First-principles data

| crystal | symmetry | system | method | phonon thermal conductivity [W m-1 K-1] | lattice contribution to thermal conductivity in the isotopically pure limit [W m-1 K-1] | lattice thermal conductivity at a crystallite size of 100 nm [W m-1 K-1] | thermal diffusivity α (lattice only) [mm²/s] | isochoric volumetric heat capacity [MJ/(m³ K)] | anharmonic phonon line width in % of frequency (heat-capacity-weighted average) |
|---|---|---|---|---|---|---|---|---|---|
| rhombohedral Mg$_3$Ni$_3$MnO$_8$ | R$\bar{3}$m | at a temperature of 600 K | r2SCAN+U | 6.2 | 6.3 | 4.8 | 1.6 | 3.95 | 3.0 |
| tetragonal Na$_4$NpO$_5$ | I4/m | at a temperature of 300 K | DFT-r2SCAN | 6.2 | 6.2 | 3.7 | 2.3 | 2.69 | 2.9 |